Simulation summary

At the r²SCAN+rVV10//rev-vdW-DF2 level, AlH3Br_ad → AlH3_ad + Br_ad on Al-terminated γ-TiAl (110) (remark: the same calculation in rev-vdW-DF2 missed its lab check; a bond is so stretched that an adsorbate may be little more than its pieces; the slab's lower magnetic state isn't used) shows an activation barrier relative to the adsorbed reactant of 0.70 eV.
At the r2SCAN level, an extra La atom in hydrogenated amorphous silicon carbide (SiC:H) with 42% H (charge +3, mean over cells' lowest sites) (remark: the glass is a bond-switching model) shows a net spin magnetization of 0 Bohr magnetons.
At the HSE06 on r²SCAN geometries level, a Zn atom (bonded to 4 O; 3.58 Å from the defect) at interstitial H (charge -1; as a hydroxyl; nearest metals Zn at 2.5 Å, Zn at 2.5 Å, In at 2.6 Å, Ga at 2.7 Å and Ga at 2.9 Å) in InGaZnO4 in a low-density amorphous state at 5.53 g/cm³ (remark: such values missed their lab check; a learned potential made the glass; metals trap two of the electrons, and in HSE06 such forms are almost never as stable as charge +1; the sign means little, as η is near 1) shows a ⁶⁷Zn quadrupolar coupling constant C_Q of -18.4 MHz.
At the transition-state theory on PBE0-D3(BJ) level, the gas-phase reaction Rh(allyl)(chd) + NH3 → Rh(NH2)(chd) + propene (chd: 1,3-cyclohexadiene) (remark: not checked against measurements; the saddle lies below the separated products; the barrier from the reactants' complex may be much higher) shows a log10 of the pseudo-first-order rate constant in s⁻¹ at 100 Pa of co-reactant and 200 °C of -5.2, a log10 of the pseudo-first-order rate constant in s⁻¹ at 100 Pa of co-reactant and 300 °C of -3.8 and a log10 of the pseudo-first-order rate constant in s⁻¹ at 100 Pa of co-reactant and 400 °C of -2.9.
At the PBE0-D3(BJ)//ωB97X-D3(BJ) level, the gas-phase dissociative ionization e⁻ + GeHMe2 → GeHMe⁺ + CH3 + 2 e⁻ (remark: not checked against measurements) shows a reaction threshold energy from thermochemistry at 0 K of 10.46 eV.
At the r²SCAN + T-matrix and Boltzmann transport level, Fe(Ge) in zinc-blende GeSi (F-43m, cubic) (ordered structure, charge state -1, 1 unpaired electron, free-carrier scattering neglected, defect concentration 1 × 10²⁰ cm⁻³) (remark: this method missed its lab check on dopants that give free carriers; leaves out scattering by the defect's spin or reorientation; rough, as its electronic state depends on the k-points; the real, disordered material conducts heat much less well) shows a LTC at 300 K with the defect modelled solely by its mass difference ΔM of 118 W/m-K and a lattice thermal conductivity at 300 K with defect scattering from force-constant changes only of 30.2 W/m-K.
At the r²SCAN+rVV10//rev-vdW-DF2 level, SiClCH3* → CH3* + SiCl* on Cu(111) (remark: not checked against measurements) shows a reaction energy at infinite separation of the adsorbed species of 0.69 eV.
At the ωB97M-V//PBE0-D3(BJ) level, the gas-phase reaction Al(iPr-amd)3 → Al(iPr-amd)2 + iPr-amd (iPr-amd: N,N'-diisopropylacetamidinato) (remark: not checked against measurements) shows a ΔH_diss(298 K) of the bond of 503.4 kJ mol⁻¹, a reaction Gibbs free energy at 298 K and 1 bar of 424 kJ mol⁻¹, a reaction Gibbs free energy at 500 K and 1 bar of 371 kJ mol⁻¹ and a reaction Gibbs free energy at 700 K and 1 bar of 319 kJ mol⁻¹.
At the r²SCAN-D4//PBE0-D3(BJ) level, the gas-phase reaction NiCl2 + H2 → NiHCl + HCl (remark: not checked against measurements; the program warned about an electronic state) shows an enthalpy of reaction at 298 K of 150.3 kJ mol⁻¹.
According to RPBE//r²SCAN+rVV10, the reaction AsH3(g) + CH3* → AsH2* + CH4(g) (exchange with a surface group; the molecule's H atom bonds to the surface group's C atom, and the rest of the molecule stays on the surface) at a surface Ga atom at the trench's edge on GaAs (001) (beta2(2x4) reconstruction, otherwise clean) (H on an adjacent As, 2.55 nm² surface cell) (remark: not checked against measurements) has an activation barrier relative to the adsorbed state of 1.39 eV, an apparent barrier referenced to separated reactants of 1.39 eV and a reverse barrier from the adsorbed products of 1.47 eV.
According to LAK on r²SCAN geometries, 3C-SiC (F-43m) with N on 3.7% of the Si sites (1.8×10²¹ cm⁻³) (periodic array of neutral dopants, at the undoped r2SCAN lattice, site symmetry 3m, no spin-orbit coupling) (remark: not checked against measurements; one dopant per cell can't show mixed charge states) has a number of free carriers each dopant contributes to the host bands of 0.00.
According to rev-vdW-DF2//r²SCAN+rVV10, tetrakis(dimethylamido)zirconium adsorbed on a full inhibitor layer of aniline (bound by aniline → C6H6N* + ½ H2; 4.5 per nm²), less one molecule per cell, on bare TiN(100) (1.78 nm² cell) (remark: not checked against measurements) has a molecular adsorption energy (negative if bound) of -0.66 eV.
At the ωB97M-V//ωB97X-D3(BJ) level, the gas-phase dissociation CH2SH → H2CS + H (parent molecule: sulfanylmethyl radical) (remark: not checked against measurements) shows a D_0 of 1.88 eV.
According to B2GP-PLYP-D3(BJ)//ωB97X-D3(BJ), Cl atom loss from gaseous HfH2Cl2 to form HfH2Cl (remark: not checked against measurements) has a D_0 of 5.55 eV.
According to PBE0-D3(BJ)//ωB97X-D3(BJ), gaseous SeO(OH) (name: hydroxooxoselenium) (remark: not checked against measurements) has an IP_vert of 9.31 eV, an adiabatic ionisation energy of 9.13 eV, a vertical electron affinity of 0.99 eV, an electron affinity E(optimized neutral) − E(optimized anion) of 1.32 eV and a vertical detachment energy (VDE) of the anion of 1.52 eV.
According to optB88-vdW//rev-vdW-DF2, NH2 adsorbed on Ru(0001) precovered with 0.6 cymene per nm² (1.59 nm² cell, cymene: p-cymene) (remark: the same calculation in rev-vdW-DF2 missed its lab check on clean surfaces) has a ΔE_form (ref. NH3(g) and H2(g)) of -0.68 eV.